{"compound": "BeBrF", "space_group": "Pbcm", "method": "rev-vdW-DF2", "total magnetic moment per atom [μB per atom]": 0.00}